r²SCAN+rVV10//rev-vdW-DF2 run on bimolecular surface reaction of Zn(C2H5) and IrF6 adsorbates to Zn(C2H5)F and IrF5 adsorbates on the (111) face of iridium (remark: the same calculation in rev-vdW-DF2 missed its lab check; a lower minimum lies just before the saddle) finished: E_act vs. separately adsorbed reactants = 0.64 eV